r2SCAN+rVV10 run on trigonal Ba2CaRuFe2O9 (space group P-3m1, no. 164) finished: cell volume per atom = 12.1 A^3/atom